compound & case & functional & remark & polar displacement of the metals along the metal-oxygen chain axis at s = 0.04 Å [Å] & polar displacement of the metals along the metal-oxygen chain axis at s = 0.09 Å [Å] & polar displacement of the metals along the metal-oxygen chain axis at s = 0.13 Å [Å] & polar displacement of the metals along the metal-oxygen chain axis at s = 0.18 Å [Å] & polar displacement of the metals along the metal-oxygen chain axis at s = 0.24 Å [Å] \\
\hline
an NbOI2-type monolayer of NbOCl2 & at +4% strain along the halogen-bridged axis with the other axis held, uniform polarization reversal at fixed lattice, s is the path length over all atoms & r2SCAN+rVV10 & not checked against measurements & 0.10 & 0.08 & 0.05 & 0.02 & 0.00 \\